Calculated properties

At the r²SCAN level, the (100) surface plane of BaCoNiP$_{2}$ (I-4m2, no. 119) (t$_{film}$ = 7.6 Å) shows a vacuum work function of 3.61 eV.

At the SevenNet-l3i5 (machine-learned potential) level, Al$_{2}$Co$_{3}$GaIn (C2/m, no. 12) shows a modulus of rigidity (Hill average) of 56.09 GPa, a VRH-averaged elastic modulus E of 149.3 GPa, a maximum zone-centre phonon frequency ω$_{max}$ of the modelled cell of 349.4 cm-1, a mixing enthalpy with respect to R-3m Co$_{3}$GaAl$_{3}$ and R-3m Co$_{3}$GaIn$_{3}$ of 29.45 meV atom⁻¹, a ν (Hill average) of 0.331 and a longitudinal wave velocity of the polycrystalline aggregate of 5.655 km/s.

According to HSE, bismuth at the vanadium position in a sheet of HfS$_{2}$Se$_{2}$V (1/6 substitution) has a vacuum work function of 6.31 eV.

According to MVS, Mo$_{3}$S$_{4}$Se$_{4}$Ti (P3m1, no. 156) has an electronic density of states near the Fermi level (within about 0.4 eV) of 0.123 states/eV per atom.